Al2Ru in P4/mmm; r²SCAN; bulk modulus K 174 GPa
Na2GaF5 in P4/mmm; r2SCAN+SOC; E_form -2.87 eV atom⁻¹
TiCuIn in P63mc, using the HfCuIn cell parameters; HSE; frequency of the lowest Γ-point optical mode (negative values denote imaginary frequencies) 78.20 cm^-1
CsAuHgTe2 in Cmme; vdW-DF-cx; harmonic mean of the directional hole effective masses 0.433 m0
Cd4SnTe5 in I4/mmm; r²SCAN; near-Fermi-level density of states (DOS, window half-width ≈ 0.2 eV) 0.228 states/eV per atom
ZrTaSi in P4/nmm; r²SCAN; intrinsic resistivity at 300 K 14.7 μΩ cm
Rb4SeTe in R-3m; r²SCAN; mean high-frequency relative permittivity 3.162; static refractive index n(0) averaged over directions 1.778; ne − no 0.001
CdHg3Bi4As4 in P3m1; GGA-PBEsol; near-Fermi-level density of states (DOS, window half-width ≈ 0.4 eV) 0.362 states/eV per atom; modulus of rigidity (Hill average) 16.24 GPa; VRH Young's modulus 43.07 GPa; stiffness matrix element C11 72.87 GPa; stiffness matrix element C12 22.03 GPa; stiffness matrix element C13 33.60 GPa
CsTiO6I in P312, ε_biax = -1% in the (0001) plane; GGA-PBEsol; static dielectric constant ε0 10.1
Ga5P2Sb3 in R3m; r2SCAN+rVV10; E_form -0.24 eV atom⁻¹
Al5P3NSb in R3m; r²SCAN (remark: without LO-TO splitting); highest-frequency Γ mode without LO–TO splitting 686 cm^-1
YGaH6 in R-3m; HSE; atomic volume 8.6 Å3/atom